PBEsol predicts that the (100) face of AlAu8 (C2/m) (slab thickness = 13.2 Å) has a mean NN distance of 2.763 angstrom, a slab thickness between the outermost nuclei of 11.60 angstrom and a minimum nearest-neighbour distance of 2.640 angstrom. r2SCAN gives the (001) face of SnIn4Mg4 (I4/mmm) (slab thickness = 4.4 Å) a mean NN distance of 2.966 angstrom, a slab thickness between the outermost nuclei of 2.628 angstrom and a minimum nearest-neighbour distance of 2.901 angstrom. r2SCAN gives the (101) face of Sr4Ba3 (I4/mmm) (slab thickness = 14.2 Å) a mean NN distance of 4.227 angstrom, a slab thickness between the outermost nuclei of 13.84 angstrom and a minimum nearest-neighbour distance of 4.110 angstrom. r2SCAN predicts that the (11-20) face of InAgSe2 (P3m1) (slab thickness = 6.4 Å) has a mean NN distance of 2.551 angstrom, a slab thickness between the outermost nuclei of 5.096 angstrom and a minimum nearest-neighbour distance of 2.475 angstrom. r2SCAN predicts that the (111) face of Co6Ti2B (Fm-3m) (slab thickness = 8.4 Å) (remark: doubtful) has a mean NN distance of 2.057 angstrom, a slab thickness between the outermost nuclei of 6.488 angstrom and a minimum nearest-neighbour distance of 1.915 angstrom. r2SCAN predicts that the (100) face of PdSc2Si2 (P4/mbm) (slab thickness = 6.3 Å) has a mean NN distance of 2.576 angstrom, a slab thickness between the outermost nuclei of 5.203 angstrom and a minimum nearest-neighbour distance of 2.419 angstrom. r2SCAN gives the (11-20) surface of RbHgBiBr6 (P312) (14.6 Å film) a mean NN distance of 2.749 angstrom, a slab thickness between the outermost nuclei of 14.38 angstrom and a minimum nearest-neighbour distance of 2.467 angstrom. r²SCAN+rVV10 predicts that an atomically thin sheet of InSbGeTe4 (R3m) (thickness of 2 layers) has a mean NN distance of 2.947 angstrom, a thickness d from the bottommost to the topmost atom of 24.23 angstrom and an average interlayer spacing of 13.68 angstrom.